Calculated properties

SnGeSi6 in Pm; r²SCAN+SOC; energy of mixing from SnSi3 and GeSi3 in the P2/m structure 3.169 meV/atom